Computed values

[r²SCAN] gallium aluminum arsenide (Ga2AlAs3) in C2, substitutional Ge impurity at the As site (GeAs) (site 2 of 3), 1 out of 24 (remark: doubtful): substitution energy = 1.59 eV
[HSE06] rubidium oxide (Rb2O) in R-3m, (11-20) surface, film thickness 6.3 Å (remark: doubtful: the cells may differ in a second way, such as a distortion that only some of them made, so their differences needn't come from the stated change): theoretical band gap = 1.16 eV